According to MACE-MPA-0 (machine-learned potential), Zn6GeO8 [Fm-3m] has a K0 of 150 GPa.